First-principles data

[transition-state theory on optB88-vdW//r²SCAN+rVV10 (no better than guessing on published processes)] clean Cu(111) surface versus an a-SiO2 surface with 4.1 OH groups per nm², initial uptake of dichlorobis(cyclopentadienyl)hafnium after the inhibitor acetylacetone (enol) (100 Pa; a full layer wherever it stays), p_precursor = 10 Pa (remark: r2SCAN+rVV10 missed its lab check on sticking probabilities; first steps on ideal surfaces, not a film's selectivity; one patch of a glass that a learned potential made; the limits are for a further step that takes 1 s or no time; the reference surface relaxed to a lower form; the slab has a lower form; this approach missed its lab check on selectivity; uptake on Cu(111) may be too low; uptake on SiO2 may be too low): lower limit of log10 of the uptake rate on Cu(111) over that on SiO2 (150 °C) = -9.2, lower limit of log10 of the uptake rate on Cu(111) over that on SiO2 (250 °C) = -8.5, lower limit of log10 of the uptake rate on Cu(111) over that on SiO2 (350 °C) = -7.0, upper limit of log10 of the uptake rate on Cu(111) over that on SiO2 (150 °C) = -0.9, upper limit of log10 of the uptake rate on Cu(111) over that on SiO2 (250 °C) = -0.4, upper limit of log10 of the uptake rate on Cu(111) over that on SiO2 (350 °C) = 0.0